DFT results

Compound	Space group	Case	Method	DD-RSH-CAM acceptor ionisation energy of the defect, measured from the valence band edge [eV]	Deepest defect level from the nearest band edge (DD-RSH-CAM) [eV]	E_C − E_D of the anion vacancy (DD-RSH-CAM) [eV]
MgBeS2	I-42d, #122	missing S atom	the study of a defect in DD-RSH-CAM (with r2SCAN's lattice and size correction)	4.93	2.24	1.97